* PbSn3Se4 (Cmmm): r²SCAN+rVV10 electronic DOS at the Fermi energy 0.013 per eV per atom